Calculated properties

compound & space group & case & theory & E_vac − EF [eV] \\
\hline
orthorhombic Hg₂PtPd(010) surface & Cmcm, no. 63 & - & DFT (r2SCAN) & 4.83 \\
hexagonal ScHoB₄(101̄2) surface & P6/mmm, no. 191 & - & DFT (r2SCAN) & 3.49 \\
Zr4MoC4N & P63/mmc & (10-10) surface & DFT (r2SCAN) & 3.52 \\
hexagonal Hf₃GaN₂(101̄0) surface & P6₃/mmc, no. 194 & - & DFT (r2SCAN) & 3.31 \\
FeRhIrGe & I-4m2 & (112) surface & DFT (r2SCAN) & 4.80 \\
orthorhombic AlNi₇P(101) surface & Pmmm, no. 47 & without spin polarization & DFT (LDA) & 4.91 \\
tetragonal Ir₂BaP₂(105) surface & I4/mmm, no. 139 & - & r2SCAN+rVV10 & 3.11 \\
tetragonal Sn₃GaPd₂(110) surface & I4̄2d, no. 122 & - & DFT (r2SCAN) & 4.50 \\
tetragonal Re₄NbTa₃(101) surface & I4/mmm, no. 139 & - & DFT (r2SCAN) & 4.13 \\
LaNb2O6 & C2/m & (40-3) surface & DFT (r2SCAN) & 3.20 \\
orthorhombic Rh₂NiTi(010) surface & Cmcm, no. 63 & - & DFT (r2SCAN) & 4.40 \\
orthorhombic Ta₃TiSi₂(012) surface & F222, no. 22 & - & DFT (r2SCAN) & 4.15 \\
CsLi2Ba4As3 & P-3m1 & (0001) surface & r2SCAN+rVV10 & 1.83 \\
orthorhombic Al₃W₂Si(130) surface & C222₁, no. 20 & - & DFT (r2SCAN) & 4.43 \\
cubic BePd₂Ti(110) surface & Fm3̄m, no. 225 & - & DFT (r2SCAN) & 4.34 \\
monoclinic Os₂ErHoB₄(101) surface & P2₁/m, no. 11 & - & r2SCAN+rVV10 & 2.70 \\
AcCuSb2 & I4/mmm & (105) surface & r2SCAN+rVV10 & 4.00 \\
monoclinic Hf₆ZnN₃(301̄) surface & P2₁/m, no. 11 & - & DFT (r2SCAN) & 4.02 \\
cubic SnZnRu₂(311) surface & Fm3̄m, no. 225 & - & DFT (PBEsol) & 4.41 \\
hexagonal WNbTi₂C₄(101̄0) surface & P6₃/mmc, no. 194 & - & DFT (r2SCAN) & 3.94 \\
Ba4Nb6O13 & I4/mmm & (001) surface & DFT (r2SCAN) & 1.90 \\
AlB2-type magnesium diboride(101̄2) surface & P6/mmm, no. 191 & - & DFT (PBEsol) & 3.56 \\
ZrNi4Sb2 & P42/mnm & (110) surface, no spin & DFT (LDA) & 4.60 \\
orthorhombic Cu₃SeCl₂(010) surface & Imm2, no. 44 & - & DFT (r2SCAN) & 5.42 \\